Compound	System	Method	Remark	Result
low-density SiO2 glass	one Cl2 molecule, at rest in the lowest-energy site of one cell, centered 3.13 Å from the nearest atom of the pristine glass, shortest contact Cl–O 3.14 Å	r²SCAN+rVV10	the glass is a bond-switching model	highest harmonic normal-mode frequency of the gas species with the glass network fixed 540 1/cm; 2nd highest harmonic frequency from the guest-only partial Hessian 100 1/cm; 3rd largest harmonic wavenumber of the guest species with the host immobilized 70 1/cm; ω_harm of the guest (4th highest mode, fixed host) 60 1/cm; ω_harm of the guest (5th highest mode, fixed host) 50 1/cm; ω_harm of the guest (6th highest mode, fixed host) 30 1/cm
amorphous Si4O5N2	one CH4 molecule, at one cell's bottleneck, in a ring of 9 Si, 2 N and 7 O atoms, centred 1.94 Å from the nearest atom of the undisturbed glass, closest contact H to N 2.05 Å, at the transition state	r²SCAN+rVV10	a learned potential made the glass	highest harmonic normal-mode frequency of the gas species with the glass network fixed 3290 1/cm; 2nd highest harmonic frequency from the guest-only partial Hessian 3210 1/cm; 3rd largest harmonic wavenumber of the guest species with the host immobilized 3190 1/cm; ω_harm of the guest (4th highest mode, fixed host) 3070 1/cm; ω_harm of the guest (5th highest mode, fixed host) 1600 1/cm; ω_harm of the guest (6th highest mode, fixed host) 1570 1/cm
P-doped silica glass (PSG, atomic P/Si = 1/8, Si32P4O74 supercell)	one H2O molecule, at the TS, bottleneck of one cell, ring = 8 Si + 8 O, d(bottleneck center–nearest atom) = 1.46 Å in the unperturbed host, guest–host d_min = 1.56 Å for H···O	r²SCAN+rVV10	the glass is a bond-switching model; a lower path may be missing	highest harmonic normal-mode frequency of the gas species with the glass network fixed 3700 1/cm; 2nd highest harmonic frequency from the guest-only partial Hessian 3110 1/cm; 3rd largest harmonic wavenumber of the guest species with the host immobilized 1610 1/cm; ω_harm of the guest (4th highest mode, fixed host) 1030 1/cm; ω_harm of the guest (5th highest mode, fixed host) 740 1/cm; ω_harm of the guest (6th highest mode, fixed host) 540 1/cm
non-crystalline HfAl2O5	one H2O molecule, at rest in the lowest-energy site of one cell, centered 2.26 Å from the nearest atom of the pristine glass, shortest contact H–O 1.36 Å	r²SCAN+rVV10	a learned potential made the glass; for the intact gas, which may also react with the glass	ω_harm of the guest (7th highest mode, fixed host) 530 1/cm; ω_harm of the guest (8th highest mode, fixed host) 360 1/cm; ω_harm of the guest (9th highest mode, fixed host) 310 1/cm
amorphous hydrogenated carbon (a-C:H) containing 36 at.% hydrogen (C96H54 model)	one H2O molecule, at rest in the lowest-energy site of one cell, centered 2.15 Å from the nearest atom of the pristine glass, shortest contact H–C 2.06 Å	r²SCAN+rVV10	the glass is a bond-switching model; for the intact gas, which may also react with the glass	highest harmonic normal-mode frequency of the gas species with the glass network fixed 3670 1/cm; 2nd highest harmonic frequency from the guest-only partial Hessian 3570 1/cm; 3rd largest harmonic wavenumber of the guest species with the host immobilized 1620 1/cm; ω_harm of the guest (4th highest mode, fixed host) 470 1/cm; ω_harm of the guest (5th highest mode, fixed host) 390 1/cm; ω_harm of the guest (6th highest mode, fixed host) 260 1/cm
amorphous SiOCN with 11% H (modelled as Si40O40N18C10H14)	one N2 molecule, at one cell's lowest site, centred 2.8 Å from the nearest atom of the undisturbed glass, closest contact N to H 2.56 Å, at rest	r²SCAN+rVV10	the glass is a bond-switching model; for the intact gas, which may also react with the glass	highest harmonic normal-mode frequency of the gas species with the glass network fixed 2500 1/cm; 2nd highest harmonic frequency from the guest-only partial Hessian 110 1/cm; 3rd largest harmonic wavenumber of the guest species with the host immobilized 90 1/cm; ω_harm of the guest (4th highest mode, fixed host) 70 1/cm; ω_harm of the guest (5th highest mode, fixed host) 60 1/cm; ω_harm of the guest (6th highest mode, fixed host) 30 1/cm
carbon-doped oxide (SiCOH) with one CH3 per Si (amorphous Si22C22O33H66 model)	one He atom, at rest in the lowest-energy site of one cell, centered 2.59 Å from the nearest atom of the pristine glass, shortest contact He–H 2.63 Å	r²SCAN+rVV10	the glass is a bond-switching model	highest harmonic normal-mode frequency of the gas species with the glass network fixed 120 1/cm; 2nd highest harmonic frequency from the guest-only partial Hessian 100 1/cm; 3rd largest harmonic wavenumber of the guest species with the host immobilized 60 1/cm
a-SiCN:H (39 at.% H, Si36N22C28H54)	one H2O molecule, site of lowest insertion energy in one supercell, nearest atom of the unperturbed glass 2.08 Å from its center, tightest contact H–H 1.69 Å, thermal motion neglected	r²SCAN+rVV10	the glass is a bond-switching model; for the intact gas, which may also react with the glass	ω_harm of the guest (7th highest mode, fixed host) 140 1/cm; ω_harm of the guest (8th highest mode, fixed host) 120 1/cm; ω_harm of the guest (9th highest mode, fixed host) 70 1/cm
hydrogenated silicon nitride glass (SiN:H, H atomic fraction 20%) represented by Si44N62H26	one NH3 molecule, at rest in the lowest-energy site of one cell, centered 1.89 Å from the nearest atom of the pristine glass, shortest contact H–N 1.78 Å	r²SCAN+rVV10	the glass is a bond-switching model; for the intact gas, which may also react with the glass	ω_harm of the guest (7th highest mode, fixed host) 940 1/cm; ω_harm of the guest (8th highest mode, fixed host) 830 1/cm; ω_harm of the guest (9th highest mode, fixed host) 510 1/cm; ω_harm of the guest (10th highest mode, fixed host) 450 1/cm; ω_harm of the guest (11th highest mode, fixed host) 410 1/cm; ω_harm of the guest (12th highest mode, fixed host) 270 1/cm
OSG network (SiCOH) of composition Si27C18O45H54 with 1.5 silicon atoms per CH3 group	one NO molecule, at the TS, bottleneck of one cell, d(center–nearest atom) = 1.68 Å in the unperturbed host, guest–host d_min = 2.51 Å for N···H	r²SCAN+rVV10	the glass is a bond-switching model; the search can miss sites where the gas takes an electron or reacts; one of the path's saddles is unconfirmed, so the barrier may be too low; the top is approximate, as no saddle converged	highest harmonic normal-mode frequency of the gas species with the glass network fixed 1980 1/cm; 2nd highest harmonic frequency from the guest-only partial Hessian 120 1/cm; 3rd largest harmonic wavenumber of the guest species with the host immobilized 100 1/cm; ω_harm of the guest (4th highest mode, fixed host) 80 1/cm; ω_harm of the guest (5th highest mode, fixed host) 80 1/cm
Si36F8O68 model of FSG (SiOF) containing 7 atom % F	one Ne atom, at the TS, bottleneck of one cell, d(center–nearest atom) = 2.44 Å in the unperturbed host, guest–host d_min = 2.61 Å for Ne···F	r²SCAN+rVV10	the glass is a bond-switching model; the top is approximate, as no saddle converged	highest harmonic normal-mode frequency of the gas species with the glass network fixed 180 1/cm; 2nd highest harmonic frequency from the guest-only partial Hessian 100 1/cm
hydrogenated amorphous silicon carbonitride (SiCN:H) with 21% H (modelled as Si46N32C26H28)	one CH4 molecule, at one cell's lowest site, centred 2.3 Å from the nearest atom of the undisturbed glass, closest contact H to H 1.98 Å, at rest	r²SCAN+rVV10	the glass is a bond-switching model; for the intact gas, which may also react with the glass	highest harmonic normal-mode frequency of the gas species with the glass network fixed 3150 1/cm; 2nd highest harmonic frequency from the guest-only partial Hessian 3120 1/cm; 3rd largest harmonic wavenumber of the guest species with the host immobilized 3110 1/cm; ω_harm of the guest (4th highest mode, fixed host) 2990 1/cm; ω_harm of the guest (5th highest mode, fixed host) 1540 1/cm; ω_harm of the guest (6th highest mode, fixed host) 1520 1/cm